formula  symmetry  functional  result
Y4ZrN5  I4/m  r²SCAN  mean Bader charge (Y) 1.91 e; mean Bader charge (Zr) 2.19 e; mean Bader charge (N) -1.96 e
MnNbO4  Pm  r2SCAN+U  mean Bader charge (Mn) 1.84 e; mean Bader charge (Nb) 2.87 e; mean Bader charge (O) -1.18 e
ScHfZrIn  P4/nmm  r²SCAN  mean Bader charge (Sc) 1.08 e; mean Bader charge (Hf) 0.36 e; mean Bader charge (Zr) 0.09 e; mean Bader charge (In) -1.52 e
Ba3ZnO  Pm-3m  r2SCAN+rVV10  mean Bader charge (Ba) 1.07 e; mean Bader charge (Zn) -1.71 e; mean Bader charge (O) -1.49 e
Na2LiHgCl5  Cmc21  r2SCAN+rVV10  mean Bader charge (Na) 0.90 e; mean Bader charge (Li) 0.90 e; mean Bader charge (Hg) 0.94 e; mean Bader charge (Cl) -0.73 e
Sr3Rh4As4  Pmmm  r²SCAN  mean Bader charge (Sr) 1.41 e; mean Bader charge (Rh) -0.51 e; mean Bader charge (As) -0.54 e
Mg30CoAlO32  P4/mmm  r2SCAN+U  mean Bader charge (Mg) 1.74 e; mean Bader charge (Co) 0.69 e; mean Bader charge (Al) 2.58 e; mean Bader charge (O) -1.74 e
VF4  C2/m  r2SCAN+U+rVV10  mean Bader charge (V) 2.41 e; mean Bader charge (F) -0.60 e
LiClO4·3H2O  P63mc  r2SCAN+rVV10  mean Bader charge (Li) 0.91 e; mean Bader charge (H) 0.62 e; mean Bader charge (Cl) 3.32 e; mean Bader charge (O) -1.14 e
Na3SbO3  I-43m  r²SCAN  mean Bader charge (Na) 0.86 e; mean Bader charge (Sb) 1.68 e; mean Bader charge (O) -1.42 e
C10H21Cl2N3OPt  P-1  r2SCAN+rVV10  mean Bader charge (N) -1.12 e; mean Bader charge (H) 0.09 e; mean Bader charge (Pt) 0.62 e; mean Bader charge (C) 0.34 e; mean Bader charge (O) -1.26 e; mean Bader charge (Cl) -0.58 e
ordered Sr0.5Ca0.5CuGa  P-3m1  r²SCAN  mean Bader charge (Sr) 1.36 e; mean Bader charge (Ca) 1.37 e; mean Bader charge (Cu) -0.75 e; mean Bader charge (Ga) -0.62 e
CaV2As2  I4/mmm  r²SCAN  mean Bader charge (Ca) 1.45 e; mean Bader charge (V) 0.84 e; mean Bader charge (As) -1.56 e
Tl2AgCo3F12  R-3m  r2SCAN+U  mean Bader charge (Tl) 0.93 e; mean Bader charge (Ag) 0.86 e; mean Bader charge (Co) 1.99 e; mean Bader charge (F) -0.72 e
ScNiRh4Ga2  P4/mmm  r²SCAN  mean Bader charge (Sc) 1.57 e; mean Bader charge (Ni) 0.27 e; mean Bader charge (Rh) -0.69 e; mean Bader charge (Ga) 0.46 e
Ac2MgSnS6  P21/c  r²SCAN  mean Bader charge (Mg) 1.70 e; mean Bader charge (Ac) 2.13 e; mean Bader charge (Sn) 1.72 e; mean Bader charge (S) -1.28 e